First-principles data

[HSE06] diamond cubic Si, defect pair of gold on a lattice site and selenium on a lattice site, charge +1, spin 1, about C3v symmetry, nucleus: Si with 4 Si at 2.33 to 2.36 Å, 3.74 Å from the atom with the most spin, mean of 3 alike (remark: the ground state is unsure; the isotropic part lacks core polarization): isotropic hyperfine constant a(²⁹Si) = 3.30 MHz, silicon-29 dipolar hyperfine coupling constant (A∥ − A_iso)/2 = -0.44 MHz